Computed values

Crystal & Symmetry & Case & Functional & Remark & Result \\
\hline
amorphous indium gallium oxide with an atomic In:Ga ratio of 1:5 & - & O atom (bonded to 3 Ga; 3.61 Å from the defect) at an O vacancy (charge 0; the missing O was bonded to 1 In and 2 Ga; nearest metals In at 1.8 Å, Ga at 1.8 Å, Ga at 3.0 Å, Ga at 3.1 Å and Ga at 3.5 Å) & LAK on r2SCAN geometries & such values missed their lab check; a learned potential made the glass & quadrupole coupling C_Q of ¹⁷O 5.15 MHz \\
hexagonal silicon carbide & #186 & C-site S impurity at the basal 90° Shockley partial dislocation with Si core, 4H polytype, Burgers vector 1/3⟨1-100⟩, line along ⟨11-20⟩, glide plane (0001), core structure: glide set, with the single-period reconstruction, one defect per 12.3 Å of line & DFT (r2SCAN) & - & distance from S to its nearest atom (in the bulk, charge +2) 2.18 Å; Löwdin charge of S (in the bulk, charge +2) 0.00 e \\